Crystal	System	Theory	Remark	Result
gaseous GaMe2Cl	name: chlorodimethylgallium	G0W0@ωB97X-D3(BJ)//ωB97X-D3(BJ)	not checked against measurements	ionisation energy of occupied level 2, counted from the highest, degenerate levels grouped 11.3 eV; ionisation energy of occupied level 3, counted from the highest, degenerate levels grouped 11.5 eV; ionisation energy of occupied level 4, counted from the highest, degenerate levels grouped 11.6 eV; ionisation energy of occupied level 5, counted from the highest, degenerate levels grouped 14.4 eV; ionisation energy of occupied level 6, counted from the highest, degenerate levels grouped 14.6 eV; ionisation energy of occupied level 7, counted from the highest, degenerate levels grouped 22.3 eV
gaseous Ga(NEt2)3	name: tris(diethylamido)gallium	G0W0@ωB97X-D3(BJ)//ωB97X-D3(BJ)	not checked against measurements	ionisation energy of occupied level 2, counted from the highest, degenerate levels grouped 7.9 eV; ionisation energy of occupied level 3, counted from the highest, degenerate levels grouped 8.4 eV; ionisation energy of occupied level 4, counted from the highest, degenerate levels grouped 10.7 eV; ionisation energy of occupied level 5, counted from the highest, degenerate levels grouped 11.9 eV; ionisation energy of occupied level 6, counted from the highest, degenerate levels grouped 12.4 eV; ionisation energy of occupied level 7, counted from the highest, degenerate levels grouped 12.7 eV
gaseous Ga(SiH3)3	name: tris(silyl)gallium	G0W0@ωB97X-D3(BJ)//ωB97X-D3(BJ)	not checked against measurements	ionisation energy of occupied level 2, counted from the highest, degenerate levels grouped 12.5 eV; ionisation energy of occupied level 3, counted from the highest, degenerate levels grouped 13.7 eV; ionisation energy of occupied level 4, counted from the highest, degenerate levels grouped 17.6 eV; ionisation energy of occupied level 5, counted from the highest, degenerate levels grouped 18.2 eV; ionisation energy of occupied level 6, counted from the highest, degenerate levels grouped 26.0 eV
gaseous ZnH(OiPr)	name: hydrido(isopropoxo)zinc	G0W0@ωB97X-D3(BJ)//ωB97X-D3(BJ)	not checked against measurements	ionisation energy of occupied level 2, counted from the highest, degenerate levels grouped 10.1 eV; ionisation energy of occupied level 3, counted from the highest, degenerate levels grouped 12.0 eV; ionisation energy of occupied level 4, counted from the highest, degenerate levels grouped 12.7 eV; ionisation energy of occupied level 5, counted from the highest, degenerate levels grouped 13.5 eV; ionisation energy of occupied level 6, counted from the highest, degenerate levels grouped 13.9 eV; ionisation energy of occupied level 7, counted from the highest, degenerate levels grouped 14.7 eV